Simulation summary

Ca₃PN₃ (space group P4/mmm) by DFT-PBEsol (remark: without LO-TO splitting) → highest-frequency Γ mode without LO–TO splitting 1014 1/cm
Ti₂Te (space group P6₃/mmc) by PET-OMAD-S (machine-learned potential) (remark: without LO-TO splitting) → highest-frequency Γ mode without LO–TO splitting 331 1/cm
Pd₅Ag₃ (space group Cmmm) by DFT-PBEsol (remark: without LO-TO splitting) → highest-frequency Γ mode without LO–TO splitting 212 1/cm
W2MoS4Se2 (space group P-6m2) by GFN1-xTB (tight binding) (remark: doubtful: it relaxed to a cell whose proportions differ from the given one's by over 8%; without LO-TO splitting) → highest-frequency Γ mode without LO–TO splitting 445 1/cm
BaS₃ (barium trisulfide) (space group Aea2), +2.4% axial strain in the [010] direction by DFT-r2SCAN (remark: without LO-TO splitting) → highest-frequency Γ mode without LO–TO splitting 477 1/cm
TaAg2Cu3 (space group P4mm) by DFT-r2SCAN (remark: without LO-TO splitting) → highest-frequency Γ mode without LO–TO splitting 219 1/cm
AuAgCl₆ (space group R-3) by PET-MAD-S 1.6 (machine-learned potential) (remark: without LO-TO splitting) → highest-frequency Γ mode without LO–TO splitting 304 1/cm
BaMg₂Cu₂ (space group I4/mmm), -1.5% axial strain in the [001] direction by DFT-HSE06 (remark: without LO-TO splitting) → highest-frequency Γ mode without LO–TO splitting 218 1/cm
BiSAt (space group P21/m), +1.5% uniaxial strain along [100] by PET-MAD-S 1.6+D3(BJ) (machine-learned potential) (remark: without LO-TO splitting) → highest-frequency Γ mode without LO–TO splitting 250 1/cm
WTeCl4 (space group P-1) by r2SCAN+D3(BJ) (remark: without LO-TO splitting) → highest-frequency Γ mode without LO–TO splitting 380 1/cm
Mg₂AgZn₃ (space group R-3m) by DFT-r2SCAN (remark: without LO-TO splitting) → highest-frequency Γ mode without LO–TO splitting 275 1/cm
Hf₂As₂Se (space group P-3m1) by PET-MAD-S 1.6 (machine-learned potential) (remark: without LO-TO splitting) → highest-frequency Γ mode without LO–TO splitting 224 1/cm